First-principles data

- GeH(SiH3)2-GeH3 as a SiGe cluster model, Ge-Ge bond oxidized by CH3CO3H(aq), 3 additional explicit water molecules, 1 M etchant, single-step oxidation: PBE0-D3(BJ)/SMD//B3LYP-D4 (remark: this method missed its lab check; the change with temperature is unreliable; B3LYP-D4 and ωB97M-V disagree, so the saddle may be misplaced; ωB97M-V's barriers for Ge and SiGe are far above those from measured etch rates) log10 of the Eyring rate constant per bond (s⁻¹) at 80 °C and 1 M etchant -7.8
- hexagonal-phase La2O3(0001), bare, band of the Hf-Cl stretch of Cl bonded to Hf (mixed with the La-O stretch of O bonded to Hf and two La; one mode per cell) at the reacting site after the step HfCl4 → HfCl3* + Cl*, lateral cell size 1.2 nm²: PBEsol (remark: such values missed their lab check in r2SCAN+rVV10; other bonds also changed, which the equation doesn't show; the product may have lower forms) harmonic wavenumber 359 cm^-1
- amorphous indium gallium oxide with an atomic In:Ga ratio of 3:1, In atom (bonded to 5 O; 3.93 Å from the defect) at interstitial H (charge -1; as H on metal; nearest metals In at 1.9 Å, In at 1.9 Å, In at 2.4 Å, In at 3.1 Å and In at 3.2 Å): HSE06 on r2SCAN geometries (remark: such values missed their lab check, which had only other elements; a learned potential made the glass; usually not the lowest form at this charge) indium-115 quadrupolar coupling C_Q -167 MHz
- cubic HfN (space group Fm-3m), freestanding 0.6-nm-diameter nanowire oriented along the [110] direction, wire stoichiometry Hf4N4, 8 atoms in the 1D unit cell: RPBE on rescaled r2SCAN geometries largest local magnetic moment on any atom 0.47 μ_B, lowest site magnetic moment (largest moment taken as positive) -0.40 μ_B, Σμ_i over all atoms in the 8-atom cell 0.48 μ_B
- cubic RuSi (space group Pm-3m), Na hopping between interstitial positions: r2SCAN m_Na, lowest-energy state 0 μ_B, defect-induced volume change upon relaxation, lowest-energy state 26.9 Å³, shortest Na-Ru distance in the lowest-energy state 2.64 Å, shortest Na-Si distance in the lowest-energy state 2.72 Å
- the reaction Ru(acac)3* → Ru(acac)2* + acac* on Ru(10-15) precovered with 10.6 B per nm², 1.69 nm² cell, acac: acetylacetonate: harmonic transition-state theory on r2SCAN+rVV10//rev-vdW-DF2 (remark: the same calculation in rev-vdW-DF2 missed its lab check on clean surfaces' barriers; the surface itself rearranges; the search may have missed a lower arrangement of the layer; DFT didn't follow the whole path; may be too fast, as any rise to the separated fragments isn't counted) log10 of the reaction probability per incident gas molecule at 300 °C 0.0
- cubic CdS (space group F-43m), [100] tensile deformation with full transverse and shear relaxation: r2SCAN (remark: past the first instability in r2SCAN) tensile Cauchy stress σ at a strain of 25% 12.7 GPa, tensile Cauchy stress σ at a strain of 27.5% 14.4 GPa, tensile Cauchy stress σ at a strain of 30% 16.0 GPa, tensile Cauchy stress σ at a strain of 32.5% 17.6 GPa, tensile Cauchy stress σ at a strain of 35% 19.1 GPa, tensile Cauchy stress σ at a strain of 37.5% 20.4 GPa
- rhombohedral LaAlO3 (space group R-3c), N-for-O substitution paired with a vacancy on the O sublattice, charge +1, atom: N with 2 Al at 1.86 to 1.95 Å and 4 La at 2.56 to 2.75 Å, part of the defect: r2SCAN ΔSCF (remark: such values missed their lab check) N 1s core-level binding energy shift relative to substitutional N on the O site in charge state -1 0.58 eV, initial-state term of ΔE_B(N 1s) (reference: N on the O site, defect charge -1) 0.71 eV, final-state relaxation contribution to the N 1s BE shift (reference: N on the O sublattice at charge -1) -0.13 eV
- reactant complex of the gas-phase protolysis MoH2(EtCp)2 + CH3OH → MoH2(CH3O)(EtCp) + EtCpH, singlet; EtCpH: 1-ethylcyclopentadiene: ωB97M-V//ωB97X-D3(BJ) (remark: not checked against measurements) H_rel (298 K, separated reactants as zero) -30.0 kJ/mol
- interstitial nitrogen just below the Co/Si-terminated (100) surface of CoSi, N coverage 10.3 atoms/nm² (8 per cell), most weakly bound atom at its most stable subsurface site within 2.15 Å of the surface, the rest staying adsorbed: r2SCAN+rVV10 on rescaled rev-vdW-DF2 geometries (remark: the same calculation in rev-vdW-DF2 missed its lab check on pure metals; the slab may have a lower magnetic state; metastable, as a structure with a displaced host atom lies lower; reference state: metastable, as a structure with another adatom moved lies over 1 eV lower) ΔE relative to on-surface N -0.19 eV
- zinc-blende GaAs (space group F-43m), Ga on As's site next to Si on As's site, charge +1, spin 1, about Cs symmetry, nucleus: As with 4 Ga at 2.43 to 2.47 Å, 4.11 Å from the atom with the most spin, mean of 2 alike: PBEsol on HSE06 geometries (remark: the ground state is unsure; a mean over unlike nuclei or directions; not a gapped ground state in this method; the isotropic part lacks core polarization; in a test radical the isotropic part was over 25% off the all-electron value) ⁷⁵As isotropic hyperfine coupling constant a_iso 10.8 MHz, ⁷⁵As anisotropic hyperfine constant b (A∥ = a + 2b) 8.33 MHz
- bare Al(111), O atom (bonded to C, and to Al of the surface; one of 2 alike) of intact adsorbed CO2, coverage 0.91 per nm²: PBEsol ΔSCF on r2SCAN+rVV10 geometries (remark: not checked against measurements; at best metastable, as a reacted form is lower) O 1s BE shift (after adding the work function of the surface without adsorbates, reference: O attached to C in CO2 vapor) -6.07 eV